## dissociative electron attachment to gas-phase SnOI2 yielding SnI2⁻ + O
B2GP-PLYP-D3(BJ)//ωB97X-D3(BJ) results
remark: not checked against measurements
thermochemical threshold Eth(0 K): 0.71 eV